| crystal | symmetry | system | method | result |
|---|---|---|---|---|
| CuGeAsSe | R3m, #160 | - | Boltzmann equation in r²SCAN | mean relative phonon linewidth at 300 K (r2SCAN) 1.5 % |
| ScSnH | Pnma, #62 | temperature: 300 | Boltzmann equation in r²SCAN | mean relative phonon linewidth at 300 K (r2SCAN) 3.4 %; relative coherence contribution to the lattice thermal conductivity at 300 K (BTE, r2SCAN) 6.40 % |
| Ag3SnTe3 | R-3, #148 | temperature: 300 | Boltzmann equation in r²SCAN | mean relative phonon linewidth at 300 K (r2SCAN) 25.9 % |
| Ag2GeTeS2 | Imm2, #44 | - | Boltzmann equation in r²SCAN | mean relative phonon linewidth at 300 K (r2SCAN) 10.3 % |
| Pd6Ag3Te | P2/m | temperature: 300 | Boltzmann equation in r²SCAN | mean relative phonon linewidth at 300 K (r2SCAN) 5.8 %; wave-like tunneling fraction of the lattice thermal conductivity at 300 K calculated with r2SCAN 28.91 % |
| CuPdS2 | C2/m, #12 | temperature: 300 | Boltzmann equation in r²SCAN | mean relative phonon linewidth at 300 K (r2SCAN) 8.8 % |
| CaGaP | Cmcm, #63 | temperature: 300 | Boltzmann equation in r²SCAN | mean relative phonon linewidth at 300 K (r2SCAN) 1.2 %; relative coherence contribution to the lattice thermal conductivity at 300 K (BTE, r2SCAN) 1.69 % |
| Rb2AuI4 | Pbam | temperature: 300 | Boltzmann equation in r²SCAN | mean relative phonon linewidth at 300 K (r2SCAN) 36.7 % |